When BeO [Pm-3n] is calculated with DFT (r2SCAN), the r2SCAN high-frequency relative permittivity is 2.61. Experiment gives BeO (P63mc) an electronic permittivity of 2.9 (square of refractive index).
When Cs2NiO2 [Immm] (no spin) is calculated with r²SCAN+rVV10, the modulus of elasticity in shear is 29.8 GPa and the elastic modulus (E) is 77.5 GPa.